Simulation summary

PBEsol on HSE06 geometries gives a defect pair of antisite C on the Si sublattice and interstitial H in 3C-silicon carbide (3C polytype, charge 0, spin 1/2, about C3v symmetry, nucleus: Si with 4 C at 1.88 to 1.90 Å, 2.63 Å from the atom with the most spin, mean of 3 alike) (remark: the isotropic part lacks core polarization) an isotropic ²⁹Si hyperfine coupling a of -29.6 MHz and an axial ²⁹Si hyperfine coupling b (A∥ = a + 2b) of -2.04 MHz.